crystal & symmetry & system & functional & result \\
\hline
intermetallic IrPt2 & P-3m1 & - & DFT (r2SCAN) & lattice parameter along the a axis 2.776 Å; lattice parameter c 6.705 Å; ρ 21.61 g cm⁻³; average nearest-neighbor distance 2.724 Å; minimum interatomic distance 2.724 Å \\
O6 Ru1 Sr1 Te1 & P312 & F_O defect, sublattice concentration 1/18 & hybrid DFT (HSE06) & lattice parameter along the a axis 5.261 Å; lattice parameter c 5.371 Å; doped-site bond distance d_avg, averaged over the 2 nearest neighbours 2.198 Å; change in average atomic volume 1.282 % \\
ZnIn2SnAs4 & I-42m & P substituting for As, 1 in 16 & DFT (r2SCAN) & lattice parameter along the a axis 5.977 Å; lattice parameter c 11.96 Å; doped-site bond distance d_avg, averaged over the 4 nearest neighbours 2.526 Å; change in average atomic volume -0.663 % \\
Ba2 Cd1 O6 Po1 & Fm-3m & N_O defect, sublattice concentration 1/24 & DFT (r2SCAN) & lattice parameter along the a axis 8.559 Å; doped-site bond distance d_avg, averaged over the 2 nearest neighbours 2.162 Å; change in average atomic volume 0.687 % \\
stannite-type Cu2HgSiTe4 & - & Mn_Hg defect, sublattice concentration 1/4 & DFT (r2SCAN) & lattice parameter along the a axis 6.136 Å; lattice parameter c 11.82 Å; doped-site bond distance d_avg, averaged over the 4 nearest neighbours 2.762 Å; change in average atomic volume -0.678 % \\
magnesium nickel phosphide MgNiP & P63/mmc & Te_P defect, sublattice concentration 1/8 & DFT (r2SCAN) & lattice parameter along the a axis 3.788 Å; lattice parameter c 7.474 Å; doped-site bond distance d_avg, averaged over the 3 nearest neighbours 2.422 Å; change in average atomic volume 4.287 % \\
ilmenite-type ZnGeO3 & R-3 & Se substituting for Zn, 1 in 8 & DFT (r2SCAN) & lattice parameter along the a axis 5.002 Å; lattice parameter c 14.01 Å; doped-site bond distance d_avg, averaged over the 3 nearest neighbours 2.001 Å; change in average atomic volume 2.567 % \\
intermetallic La3Ag2Zn & P4/mmm & - & DFT (r2SCAN) & lattice parameter along the a axis 3.796 Å; lattice parameter c 11.36 Å; ρ 7.080 g cm⁻³; average nearest-neighbor distance 3.269 Å; minimum interatomic distance 3.233 Å \\
Ti2WMoSe8 & Imm2 & Cd substituting for Ti, 1 in 4 & r2SCAN+D3(BJ) & lattice parameter along the a axis 3.388 Å; lattice parameter b 26.02 Å; lattice parameter c 5.870 Å; doped-site bond distance d_avg, averaged over the 6 nearest neighbours 2.703 Å; change in average atomic volume 1.535 % \\
Al1 Cu2 Se2 Te1 & Cm & Cl_Te defect, sublattice concentration 1/6 & DFT (r2SCAN) & lattice parameter along the a axis 6.907 Å; lattice parameter b 11.95 Å; lattice parameter c 6.683 Å; doped-site bond distance d_avg, averaged over the 4 nearest neighbours 2.858 Å; change in average atomic volume 0.120 % \\
lanthanum gallium chloride La3Ga4Cl & I4/mcm & F_Cl defect, sublattice concentration 1/4 & DFT (r2SCAN) & lattice parameter along the a axis 8.177 Å; lattice parameter c 11.31 Å; doped-site bond distance d_avg, averaged over the 6 nearest neighbours 2.906 Å; change in average atomic volume -1.461 % \\
intermetallic Ag4SnBi & F-43m & - & DFT (r2SCAN) & lattice parameter along the a axis 7.982 Å \\